First-principles data

Ga5NPAs3 (P1), P1 order with 45% unlike pairs; OFR2 (remark: doubtful: it includes the strain energy of another functional's geometry); enthalpy of formation: -0.34 eV atom⁻¹